Relaxed structures from a DFT study of these cases:
- a 2-atom In cluster on α-cristobalite SiO2(101) with 2.4 OSiMe3 and 2.4 OH per nm²
- a single In adatom on α-cristobalite SiO2(101) with 2.4 OSiMe3 and 2.4 OH per nm²
- a 3-atom In cluster on α-cristobalite SiO2(101) with 2.4 OSiMe3 and 2.4 OH per nm²
- a 4-atom In cluster on α-cristobalite SiO2(101) with 2.4 OSiMe3 and 2.4 OH per nm²
- a 5-atom In cluster on α-cristobalite SiO2(101) with 2.4 OSiMe3 and 2.4 OH per nm²
- a 6-atom In cluster on α-cristobalite SiO2(101) with 2.4 OSiMe3 and 2.4 OH per nm²

They can include metastable forms and reference structures, such as a clean host or a free molecule. Learned potentials proposed many of the starting structures, and made any amorphous part.

A slab (C12H48In4O64Si36, net moment 2 μB), relaxed in rev-vdW-DF2 with the first 40 atoms held:
164
Lattice="12.8567 0 0 -2.0524 12.6918 0 0 0 30.6" pbc="T T F"
H 7.08 2.814 2
H 3.353 5.987 2
H -0.375 9.16 2
H 8.755 12.333 2
H 1.73 0.184 2.474
H 10.859 3.357 2.474
H 7.132 6.53 2.474
H 3.405 9.703 2.474
O 5.86 1.102 3.332
O 2.133 4.275 3.332
O 11.262 7.448 3.332
O 7.535 10.621 3.332
Si 6.589 2.542 3.355
Si 2.862 5.715 3.355
Si -0.866 8.888 3.355
Si 8.264 12.061 3.355
Si 2.254 0.294 3.843
O 9.266 0.518 3.774
Si 11.383 3.467 3.843
O 5.539 3.691 3.774
Si 7.656 6.64 3.843
O 1.812 6.864 3.774
Si 3.929 9.813 3.843
O 10.942 10.037 3.774
O 0 2.816 3.898
O 9.129 5.989 3.898
O 5.402 9.162 3.898
O 1.675 12.335 3.898
Si 5.232 0.017 4.345
O 2.383 1.84 4.29
Si 1.505 3.19 4.345
O 11.512 5.013 4.29
Si 10.634 6.363 4.345
O 7.785 8.186 4.29
Si 6.907 9.536 4.345
O 4.058 11.358 4.29
O 7.806 2.577 4.414
O 4.078 5.75 4.414
O 0.351 8.923 4.414
O 9.48 12.096 4.414
Si 9.104 1.718 4.853
O 10.419 2.671 4.893
Si 5.378 4.887 4.867
O 6.689 5.846 4.892
Si 1.649 8.066 4.856
O 2.965 9.015 4.892
Si 10.779 11.23 4.874
O -0.766 12.191 4.892
O 5.29 0.638 5.849
O 10.68 7.009 5.839
O 1.513 3.807 5.865
O 6.939 10.156 5.859
O 8.866 1.107 6.332
O 1.405 7.473 6.344
O 5.174 4.278 6.36
O 10.582 10.625 6.372
O 9.603 5.064 7.232
Si 4.826 0.194 7.34
O 0.475 1.884 7.331
Si 10.237 6.561 7.334
O 5.866 8.218 7.274
O 2.103 11.405 7.252
Si 1.105 3.381 7.385
Si 6.492 9.716 7.36
O 11.094 0.526 7.675
O 3.629 6.885 7.664
Si 9.597 1.141 7.779
O 7.379 3.726 7.767
Si 5.866 4.308 7.834
Si 2.137 7.509 7.791
O -0.109 10.051 7.833
O 3.701 1.232 7.882
O 9.103 7.574 7.907
Si -1.619 10.651 7.866
O 5.36 10.728 7.949
O -0.014 4.384 8.02
Si 12.546 0.866 8.333
Si 8.886 4.053 8.293
O 11.512 6.625 8.336
Si 5.093 7.211 8.295
Si 1.398 10.41 8.339
O 6.082 0.249 8.368
O 9.72 2.659 8.362
O 2.397 3.459 8.37
O 5.937 5.828 8.425
O 2.248 9.02 8.398
O 7.743 9.777 8.393
O -1.524 12.172 8.448
O 8.715 0.239 8.787
O 4.995 3.38 8.839
O 1.277 6.596 8.807
Si 3.619 2.512 8.884
Si -0.105 5.746 8.915
Si 8.974 8.85 8.918
O 10.331 9.746 8.865
Si 5.293 12.058 8.893
O 12.422 1.464 9.849
O 8.935 4.659 9.807
O 4.992 7.818 9.807
O 1.449 11.042 9.845
H 4.563 8.684 9.919
H 11.996 2.332 9.955
H 8.521 5.523 9.965
H 1.102 11.941 9.981
O 3.37 1.964 10.386
O 8.704 8.301 10.409
O -0.319 5.434 10.49
H 0.041 8.57 10.473
O 5.13 11.665 10.454
H 7.819 2.15 10.773
H 11.206 8.262 10.915
H 6.1 1.759 11.014
H 9.984 0.17 11.258
H 3.945 4.918 11.274
C -0.617 8.206 11.277
C 7.102 1.679 11.463
H 0.93 3.634 11.473
H 2.343 6.798 11.451
H 6.304 9.785 11.462
H 6.989 5.919 11.555
H 5.292 3.896 11.818
Si -0.103 6.488 11.794
Si 5.518 12.592 11.815
Si 3.174 2.62 11.923
C 4.241 4.159 12.014
Si 8.1 8.106 11.957
H 0.802 1.986 12.127
H -0.509 8.909 12.118
C 7.363 12.52 12.137
C 1.357 2.934 12.204
H 8.642 5.626 12.179
C 7.767 6.287 12.246
H 5.639 8.298 12.164
C 6.481 9.002 12.209
C 1.691 6.577 12.31
H 7.113 2.268 12.395
H 7.715 11.515 12.405
H 2.048 5.657 12.788
H 10.66 5.705 12.918
H 9.617 9.825 12.926
H 3.481 11.733 12.946
H 3.29 0.362 12.958
H 9.666 0.501 12.975
H 4.188 4.629 13.009
H 1.811 7.4 13.034
H 4.828 1.232 13.182
C 3.738 1.347 13.166
H 1.194 3.343 13.213
C 11.723 5.781 13.188
H 10.28 8.2 13.208
C 9.353 8.784 13.173
H 6.484 9.47 13.205
C 4.535 11.866 13.229
H 7.349 6.18 13.265
H 12.077 4.773 13.452
H 4.926 10.883 13.524
H 11.805 6.418 14.083
H 4.574 12.525 14.11
H 3.417 1.649 14.176
H 8.914 8.78 14.184
In 6.482 3.718 15.482
In 9.169 2.432 15.568
In 7.666 6.212 16.518
In 10.359 4.915 16.613

A slab (C12H48In4O64Si36, net moment 2 μB), relaxed in PBEsol with the first 40 atoms held:
164
Lattice="12.8567 0 0 -2.0524 12.6918 0 0 0 30.6" pbc="T T F"
H 7.08 2.814 2
H 3.353 5.987 2
H -0.375 9.16 2
H 8.755 12.333 2
H 1.73 0.184 2.474
H 10.859 3.357 2.474
H 7.132 6.53 2.474
H 3.405 9.703 2.474
O 5.86 1.102 3.332
O 2.133 4.275 3.332
O 11.262 7.448 3.332
O 7.535 10.621 3.332
Si 6.589 2.542 3.355
Si 2.862 5.715 3.355
Si -0.866 8.888 3.355
Si 8.264 12.061 3.355
Si 2.254 0.294 3.843
O 9.266 0.518 3.774
Si 11.383 3.467 3.843
O 5.539 3.691 3.774
Si 7.656 6.64 3.843
O 1.812 6.864 3.774
Si 3.929 9.813 3.843
O 10.942 10.037 3.774
O 0 2.816 3.898
O 9.129 5.989 3.898
O 5.402 9.162 3.898
O 1.675 12.335 3.898
Si 5.232 0.017 4.345
O 2.383 1.84 4.29
Si 1.505 3.19 4.345
O 11.512 5.013 4.29
Si 10.634 6.363 4.345
O 7.785 8.186 4.29
Si 6.907 9.536 4.345
O 4.058 11.358 4.29
O 7.806 2.577 4.414
O 4.078 5.75 4.414
O 0.351 8.923 4.414
O 9.48 12.096 4.414
Si 9.106 1.722 4.846
Si 1.649 8.066 4.85
O 10.417 2.672 4.883
Si 5.379 4.892 4.857
O 6.688 5.847 4.882
O 2.963 9.014 4.883
Si 10.783 11.233 4.87
O -0.769 12.195 4.882
O 10.674 6.997 5.843
O 5.265 0.627 5.851
O 1.532 3.793 5.861
O 6.936 10.161 5.852
O 8.876 1.128 6.332
O 1.401 7.471 6.334
O 5.179 4.305 6.354
O 10.622 10.636 6.375
O 9.643 5.057 7.259
Si 10.268 6.551 7.348
O 5.869 8.229 7.255
O 2.137 11.413 7.295
Si 4.845 0.204 7.363
O 0.523 1.882 7.357
Si 1.151 3.377 7.383
Si 6.506 9.716 7.352
O 3.631 6.894 7.628
O 11.112 0.59 7.657
O 7.389 3.786 7.74
Si 9.606 1.167 7.775
Si 5.875 4.349 7.82
Si 2.141 7.515 7.774
O 3.756 1.254 7.937
O -0.096 10.086 7.91
Si -1.608 10.666 7.879
O 0.032 4.386 7.992
O 9.145 7.554 7.951
O 5.395 10.723 7.975
O 6.147 0.268 8.329
Si 12.554 0.888 8.338
Si 8.883 4.071 8.303
O 11.557 6.619 8.325
Si 5.081 7.234 8.271
O 9.696 2.671 8.382
O 2.441 3.47 8.357
O 5.931 5.861 8.423
O 2.257 9.02 8.366
O 7.777 9.764 8.351
Si 1.427 10.426 8.378
O -1.564 12.176 8.477
O 8.761 0.231 8.78
O 5.033 3.419 8.835
O 1.3 6.605 8.812
Si 3.664 2.548 8.909
Si -0.065 5.733 8.896
Si 8.99 8.852 8.919
O 10.347 9.746 8.868
Si 5.33 12.072 8.885
O 8.907 4.658 9.82
O 4.956 7.865 9.769
H 4.543 8.744 9.828
O 1.575 11.146 9.818
O 12.433 1.464 9.862
H 12.045 2.348 9.98
H 8.403 5.47 10.003
O 3.424 2.11 10.44
O 8.693 8.37 10.426
O 5.147 11.697 10.445
O -0.293 5.347 10.451
H 0.957 11.019 10.577
H 7.668 2.141 10.712
H -0.12 8.466 10.651
H 11.023 8.047 10.909
H 5.96 1.773 11.062
H 3.871 5.114 11.279
H 6.866 5.961 11.429
C -0.832 8.014 11.36
H 9.893 0.32 11.477
C 6.985 1.698 11.456
H 0.928 3.686 11.529
H 6.319 9.903 11.47
H 2.154 6.876 11.731
Si -0.262 6.307 11.831
Si 5.411 12.626 11.82
H 5.262 4.157 11.852
Si 8.016 8.116 11.931
Si 3.223 2.786 11.953
C 4.196 4.376 12.029
H 5.568 8.393 12.023
In -1.341 11.877 12.011
H 0.891 2.011 12.125
H 8.515 5.642 12.072
C 7.638 6.302 12.142
C 1.395 2.989 12.242
C 6.43 9.061 12.168
H -0.85 8.655 12.261
C 7.219 12.594 12.285
H 7.057 2.317 12.366
C 1.466 6.493 12.502
H 7.589 11.583 12.512
H 10.442 5.445 12.741
H 3.309 11.787 12.783
H 1.882 5.558 12.9
H 4.108 4.844 13.023
H 3.379 0.609 13.102
C 11.491 5.465 13.073
H 9.557 9.71 13.059
C 4.353 11.843 13.139
H 9.432 0.526 13.181
H 4.949 1.454 13.193
C 3.862 1.597 13.235
H 11.816 4.422 13.219
H 7.211 6.166 13.151
C 9.229 8.667 13.237
H 6.4 9.457 13.197
H 1.193 3.34 13.267
H 1.445 7.229 13.327
H 10.128 8.038 13.296
H 4.693 10.817 13.349
In 0.848 10.591 13.458
H 11.537 5.972 14.051
H 4.366 12.412 14.082
H 3.596 1.954 14.244
H 8.733 8.645 14.221
In 10.31 12.25 14.674
In -0.414 10.949 16.069

A slab (C12H48In4O64Si36, net moment 2 μB), relaxed in rev-vdW-DF2 with the first 40 atoms held:
164
Lattice="12.8567 0 0 -2.0524 12.6918 0 0 0 30.6" pbc="T T F"
H 7.08 2.814 2
H 3.353 5.987 2
H -0.375 9.16 2
H 8.755 12.333 2
H 1.73 0.184 2.474
H 10.859 3.357 2.474
H 7.132 6.53 2.474
H 3.405 9.703 2.474
O 5.86 1.102 3.332
O 2.133 4.275 3.332
O 11.262 7.448 3.332
O 7.535 10.621 3.332
Si 6.589 2.542 3.355
Si 2.862 5.715 3.355
Si -0.866 8.888 3.355
Si 8.264 12.061 3.355
Si 2.254 0.294 3.843
O 9.266 0.518 3.774
Si 11.383 3.467 3.843
O 5.539 3.691 3.774
Si 7.656 6.64 3.843
O 1.812 6.864 3.774
Si 3.929 9.813 3.843
O 10.942 10.037 3.774
O 0 2.816 3.898
O 9.129 5.989 3.898
O 5.402 9.162 3.898
O 1.675 12.335 3.898
Si 5.232 0.017 4.345
O 2.383 1.84 4.29
Si 1.505 3.19 4.345
O 11.512 5.013 4.29
Si 10.634 6.363 4.345
O 7.785 8.186 4.29
Si 6.907 9.536 4.345
O 4.058 11.358 4.29
O 7.806 2.577 4.414
O 4.078 5.75 4.414
O 0.351 8.923 4.414
O 9.48 12.096 4.414
Si 9.104 1.72 4.85
O 10.419 2.672 4.893
Si 5.378 4.889 4.864
O 6.689 5.847 4.892
Si 1.648 8.062 4.857
O 2.964 9.014 4.893
Si 10.782 11.229 4.877
O -0.768 12.195 4.893
O 5.257 0.649 5.844
O 10.673 7.013 5.841
O 1.542 3.81 5.857
O 6.922 10.165 5.856
O 8.865 1.111 6.33
O 1.399 7.45 6.338
O 5.179 4.282 6.357
O 10.617 10.613 6.378
O 9.591 5.084 7.237
Si 4.804 0.221 7.347
O 0.478 1.901 7.322
Si 10.228 6.578 7.341
O 5.825 8.245 7.27
O 2.108 11.419 7.263
Si 1.117 3.396 7.371
Si 6.464 9.739 7.358
O 11.099 0.541 7.665
O 3.616 6.848 7.672
Si 9.602 1.155 7.772
O 7.38 3.734 7.779
Si 5.869 4.324 7.83
Si 2.131 7.498 7.787
O 3.692 1.265 7.904
O -0.014 4.419 7.941
O 9.103 7.599 7.922
O -0.103 10.051 7.935
Si -1.611 10.658 7.886
O 5.346 10.758 7.962
O 6.095 0.306 8.329
Si 12.551 0.882 8.318
O 9.736 2.677 8.346
Si 8.888 4.063 8.295
O 11.502 6.638 8.346
Si 5.077 7.215 8.288
O 2.277 9.018 8.346
O 2.382 3.481 8.385
O 5.955 5.85 8.409
O 7.725 9.798 8.378
Si 1.431 10.419 8.363
O -1.53 12.186 8.446
O 8.725 0.258 8.785
O 4.989 3.415 8.836
O 1.254 6.623 8.831
Si 3.614 2.543 8.906
Si -0.111 5.739 8.89
Si 8.949 8.88 8.924
O 10.311 9.776 8.886
Si 5.282 12.106 8.882
O 12.434 1.469 9.844
O 8.95 4.661 9.813
O 4.975 7.826 9.801
O 1.605 11.153 9.798
H 4.506 8.672 9.9
H 12.005 2.333 9.97
H 8.409 5.445 10.009
O 3.381 2.077 10.436
O -0.336 5.306 10.435
O 8.652 8.365 10.425
O 5.095 11.762 10.452
H 7.673 2.231 10.59
H 0.984 11.04 10.554
H -0.243 8.399 10.663
H 10.9 7.97 10.876
H 5.967 1.887 10.962
H 3.596 5.17 11.02
H 6.674 6.046 11.176
H 9.885 0.451 11.329
H 6.256 9.906 11.301
C 6.992 1.821 11.352
C -0.972 7.947 11.355
H 0.806 3.564 11.488
H 5.087 4.35 11.54
Si 7.47 0.062 11.777
C 4.029 4.515 11.794
Si -0.41 6.236 11.838
Si 3.168 2.857 11.906
H 2 6.854 11.895
Si 7.896 8.102 11.898
C 7.349 6.315 12.007
In -1.398 11.808 11.985
H 8.176 5.592 12.062
C 6.405 9.205 12.133
C 9.301 0.044 12.169
H 0.895 1.94 12.199
H 7.072 2.473 12.238
C 1.331 2.952 12.233
H -1.019 8.589 12.25
H 5.492 8.596 12.223
H 7.635 11.733 12.394
H 10.279 5.231 12.527
C 1.273 6.463 12.626
H 3.993 5.057 12.751
H 3.342 11.987 12.843
H 6.762 6.2 12.934
H 9.497 0.682 13.048
C 11.279 5.324 12.978
H 1.686 5.549 13.067
H 6.519 9.792 13.057
H 1.129 3.359 13.236
H 11.654 4.306 13.163
H 9.515 9.501 13.181
C 4.392 12.046 13.171
H 3.538 0.807 13.257
C 3.917 1.842 13.285
H 5.012 1.811 13.258
H 9.941 7.778 13.343
C 9.102 8.481 13.282
H 1.177 7.21 13.434
In 0.875 10.553 13.431
H 4.72 11.032 13.434
H 11.18 5.829 13.952
H 4.432 12.669 14.077
H 8.558 8.443 14.24
H 3.611 2.273 14.254
In 10.313 12.293 14.721
In -0.333 10.999 16.113

A slab (C12H48In5O64Si36, net moment 1 μB), relaxed in r2SCAN+rVV10 with the first 40 atoms held:
165
Lattice="12.8567 0 0 -2.0524 12.6918 0 0 0 30.6" pbc="T T F"
H 7.08 2.814 2
H 3.353 5.987 2
H -0.375 9.16 2
H 8.755 12.333 2
H 1.73 0.184 2.474
H 10.859 3.357 2.474
H 7.132 6.53 2.474
H 3.405 9.703 2.474
O 5.86 1.102 3.332
O 2.133 4.275 3.332
O 11.262 7.448 3.332
O 7.535 10.621 3.332
Si 6.589 2.542 3.355
Si 2.862 5.715 3.355
Si -0.866 8.888 3.355
Si 8.264 12.061 3.355
Si 2.254 0.294 3.843
O 9.266 0.518 3.774
Si 11.383 3.467 3.843
O 5.539 3.691 3.774
Si 7.656 6.64 3.843
O 1.812 6.864 3.774
Si 3.929 9.813 3.843
O 10.942 10.037 3.774
O 0 2.816 3.898
O 9.129 5.989 3.898
O 5.402 9.162 3.898
O 1.675 12.335 3.898
Si 5.232 0.017 4.345
O 2.383 1.84 4.29
Si 1.505 3.19 4.345
O 11.512 5.013 4.29
Si 10.634 6.363 4.345
O 7.785 8.186 4.29
Si 6.907 9.536 4.345
O 4.058 11.358 4.29
O 7.806 2.577 4.414
O 4.078 5.75 4.414
O 0.351 8.923 4.414
O 9.48 12.096 4.414
Si 9.104 1.722 4.833
Si 5.378 4.893 4.845
Si 1.648 8.068 4.843
O 10.411 2.671 4.867
O 6.681 5.847 4.867
O 2.957 9.015 4.867
Si 10.778 11.234 4.856
O -0.775 12.191 4.867
O 5.272 0.634 5.836
O 10.677 7.009 5.827
O 6.927 10.16 5.844
O 1.532 3.797 5.851
O 8.882 1.117 6.306
O 5.192 4.294 6.332
O 1.428 7.483 6.329
O 10.591 10.634 6.346
O 9.653 5.055 7.202
O 5.88 8.228 7.25
Si 4.857 0.19 7.33
O 0.531 1.879 7.325
Si 10.269 6.547 7.318
Si 6.513 9.713 7.341
O 2.143 11.408 7.272
Si 1.153 3.37 7.365
O 11.123 0.576 7.615
Si 9.624 1.152 7.735
O 7.405 3.785 7.723
O 3.636 6.928 7.66
Si 5.889 4.329 7.79
Si 2.14 7.519 7.776
O -0.097 10.091 7.785
Si -1.61 10.653 7.828
O 3.751 1.211 7.909
O 9.147 7.538 7.924
O 0.047 4.375 7.985
O 5.411 10.714 7.973
Si 8.911 4.06 8.244
O 6.151 0.252 8.29
Si 12.566 0.871 8.288
O 9.714 2.661 8.315
O 2.453 3.442 8.321
O 11.559 6.602 8.283
Si 5.105 7.227 8.26
O 7.794 9.752 8.318
Si 1.399 10.414 8.316
O 5.925 5.84 8.379
O 2.222 9.022 8.378
O -1.548 12.164 8.41
O 8.77 0.223 8.727
O 5.041 3.377 8.771
O 1.293 6.593 8.78
O 10.364 9.719 8.809
Si 3.672 2.519 8.855
Si -0.07 5.729 8.869
Si 9.005 8.842 8.878
Si 5.341 12.076 8.853
O 8.977 4.669 9.744
O 12.434 1.457 9.798
O 5.048 7.84 9.762
O 1.416 11.021 9.822
H 12.072 2.342 9.916
H 8.435 5.437 9.948
H 4.618 8.691 9.89
H 1.12 11.926 9.966
O 3.44 2.034 10.369
O -0.312 5.367 10.414
O 8.707 8.367 10.38
O 5.148 11.757 10.414
H 7.804 2.185 10.549
H -0.104 8.484 10.748
H 6.099 1.877 10.892
H 3.647 5.111 10.891
H 6.667 6.042 10.941
H 11.036 8.089 10.92
H 9.952 0.368 11.238
H 6.324 9.879 11.249
C 7.109 1.793 11.296
H 0.916 3.6 11.407
H 5.131 4.31 11.419
C -0.847 8.014 11.4
Si 7.553 0.035 11.735
C 4.081 4.478 11.67
Si 3.232 2.829 11.826
Si -0.326 6.272 11.817
C 7.291 6.274 11.808
H 2.084 6.819 11.839
Si 7.906 8.029 11.792
H 8.079 5.526 11.911
H 0.962 1.934 11.983
C 1.401 2.926 12.115
C 6.484 9.192 12.078
C 7.332 12.678 12.091
H 7.182 2.447 12.17
H 5.559 8.633 12.23
In -1.769 11.549 12.191
H -0.883 8.597 12.33
H 7.694 11.674 12.314
H 10.372 5.282 12.513
H 4.047 5.039 12.607
C 1.369 6.416 12.561
H 6.642 6.169 12.682
H 3.437 11.983 12.846
C 11.37 5.362 12.949
H 1.759 5.474 12.94
H 9.619 0.617 12.953
H 6.664 9.788 12.976
H 5.117 1.85 13.112
H 1.168 3.255 13.13
H 11.742 4.346 13.1
C 4.488 12.043 13.134
H 3.692 0.803 13.166
C 4.03 1.841 13.177
H 9.935 7.543 13.17
C 9.102 8.243 13.201
H 9.513 9.26 13.201
H 1.318 7.118 13.4
H 4.815 11.036 13.394
H 11.289 5.832 13.932
H 4.555 12.663 14.031
H 3.748 2.257 14.149
H 8.566 8.095 14.143
In 0.554 10.318 14.219
In -1.124 12.645 14.76
In 9.479 11.055 15.562
In -1.421 8.914 15.805

A slab (C12H48In5O64Si36, net moment 1 μB), relaxed in r2SCAN+rVV10 with the first 40 atoms held:
165
Lattice="12.8567 0 0 -2.0524 12.6918 0 0 0 30.6" pbc="T T F"
H 7.08 2.814 2
H 3.353 5.987 2
H -0.375 9.16 2
H 8.755 12.333 2
H 1.73 0.184 2.474
H 10.859 3.357 2.474
H 7.132 6.53 2.474
H 3.405 9.703 2.474
O 5.86 1.102 3.332
O 2.133 4.275 3.332
O 11.262 7.448 3.332
O 7.535 10.621 3.332
Si 6.589 2.542 3.355
Si 2.862 5.715 3.355
Si -0.866 8.888 3.355
Si 8.264 12.061 3.355
Si 2.254 0.294 3.843
O 9.266 0.518 3.774
Si 11.383 3.467 3.843
O 5.539 3.691 3.774
Si 7.656 6.64 3.843
O 1.812 6.864 3.774
Si 3.929 9.813 3.843
O 10.942 10.037 3.774
O 0 2.816 3.898
O 9.129 5.989 3.898
O 5.402 9.162 3.898
O 1.675 12.335 3.898
Si 5.232 0.017 4.345
O 2.383 1.84 4.29
Si 1.505 3.19 4.345
O 11.512 5.013 4.29
Si 10.634 6.363 4.345
O 7.785 8.186 4.29
Si 6.907 9.536 4.345
O 4.058 11.358 4.29
O 7.806 2.577 4.414
O 4.078 5.75 4.414
O 0.351 8.923 4.414
O 9.48 12.096 4.414
Si 9.103 1.72 4.841
Si 5.375 4.891 4.847
Si 1.648 8.07 4.835
O 10.41 2.671 4.868
O 6.682 5.843 4.867
O 2.958 9.015 4.866
Si 10.778 11.236 4.854
O -0.774 12.191 4.866
O 5.289 0.64 5.836
O 10.677 6.988 5.835
O 6.971 10.155 5.838
O 1.496 3.796 5.859
O 8.886 1.125 6.322
O 5.165 4.296 6.333
O 1.419 7.489 6.317
O 10.588 10.642 6.345
O 5.925 8.2 7.227
O 2.118 11.406 7.208
Si 4.845 0.181 7.318
O 0.478 1.896 7.339
O 9.643 5.051 7.258
Si 10.268 6.543 7.33
Si 6.533 9.694 7.32
Si 1.124 3.375 7.38
O 3.652 6.951 7.612
O 11.086 0.581 7.694
O 7.374 3.776 7.691
Si 2.156 7.534 7.747
Si 9.579 1.146 7.778
Si 5.861 4.323 7.792
O -0.104 10.098 7.783
Si -1.612 10.672 7.826
O 3.742 1.208 7.892
O 9.151 7.554 7.912
O 5.394 10.697 7.871
O 0.038 4.374 8.057
Si 5.114 7.23 8.241
O 6.11 0.2 8.319
Si 12.546 0.88 8.326
O 2.438 3.432 8.316
Si 8.857 4.057 8.269
O 11.557 6.606 8.296
O 7.781 9.753 8.338
Si 1.4 10.427 8.283
O 9.645 2.651 8.379
O 5.904 5.83 8.391
O 2.224 9.035 8.356
O -1.546 12.181 8.407
O 8.71 0.202 8.748
O 1.319 6.593 8.74
O 5.021 3.371 8.784
O 10.357 9.747 8.806
Si 5.31 12.002 8.826
Si 3.653 2.508 8.851
Si -0.057 5.761 8.891
Si 9.013 8.854 8.874
O 5.025 7.863 9.73
O 12.463 1.453 9.841
O 8.832 4.673 9.772
H 4.655 8.744 9.844
O 1.454 11.073 9.771
H 8.447 5.547 9.887
H 1.091 11.955 9.903
H 12.029 2.298 9.997
H 0.099 8.648 10.239
O 5.125 11.517 10.346
O 3.405 2.001 10.355
O 8.743 8.346 10.366
O -0.25 5.542 10.48
H 7.714 1.929 10.816
H 11.344 8.345 10.873
H 6 1.531 10.975
H 2.544 6.868 11.098
C -0.453 8.329 11.125
H 4.158 4.877 11.289
H 1.079 3.774 11.432
H 9.855 0.053 11.474
C 6.975 1.442 11.461
H 6.275 9.526 11.606
Si 0.132 6.655 11.676
H 5.426 3.781 11.837
Si 5.377 12.353 11.771
Si 3.25 2.633 11.891
H -0.275 9.081 11.897
C 4.396 4.099 12.018
H 7.593 5.79 11.977
H 9.361 5.895 11.971
C 1.96 6.712 12.007
Si 8.323 8.17 11.955
H 0.857 2.154 12.094
H 5.877 7.879 12.067
C 1.463 3.061 12.163
C 7.18 12.248 12.223
C 6.568 8.701 12.255
H 7.525 11.219 12.322
H 6.943 2.002 12.4
C 8.449 6.352 12.361
H 2.316 5.803 12.491
H 9.674 10.15 12.61
H 2.169 7.548 12.681
H 3.257 11.5 12.684
H 3.189 0.375 12.884
H 4.355 4.549 13.013
C 9.507 9.147 13.01
C 4.29 11.535 13.035
H 4.781 1.105 13.125
C 3.712 1.309 13.108
In 10.165 3.129 13.075
H 10.479 8.66 13.094
H 9.407 0.048 13.185
H 1.323 3.481 13.163
C -0.707 6.092 13.243
H 11.061 6.12 13.188
H 4.616 10.509 13.211
H 6.451 9.023 13.292
H -0.389 5.067 13.463
H 8.443 6.243 13.453
H 9.101 9.256 14.02
H 4.309 12.064 13.99
H 3.417 1.614 14.116
H -0.398 6.724 14.081
In 7.435 4.048 15.086
In 9.494 2.091 15.665
In 11.505 4.151 16.121
In 9.235 5.927 16.386
